Computed values

- C16H12BF4FeNO2 (P-1): r²SCAN+rVV10 avg. Bader vol. (N) 11.4 Å3, avg. Bader vol. (H) 6.2 Å3, avg. Bader vol. (Fe) 8.8 Å3, avg. Bader vol. (B) 1.0 Å3, avg. Bader vol. (C) 10.4 Å3, avg. Bader vol. (O) 17.7 Å3
- Ba13Y6F43 (R3): r²SCAN avg. Bader vol. (Ba) 23.9 Å3, avg. Bader vol. (Y) 11.9 Å3, avg. Bader vol. (F) 14.7 Å3
- CoGaAlS4 (P4122): r²SCAN avg. Bader vol. (Co) 10.3 Å3, avg. Bader vol. (Ga) 13.1 Å3, avg. Bader vol. (Al) 4.5 Å3, avg. Bader vol. (S) 24.2 Å3
- SrCaZn2Bi4 (I4mm): r²SCAN+rVV10 avg. Bader vol. (Sr) 20.5 Å3, avg. Bader vol. (Ca) 15.4 Å3, avg. Bader vol. (Zn) 18.6 Å3, avg. Bader vol. (Bi) 38.1 Å3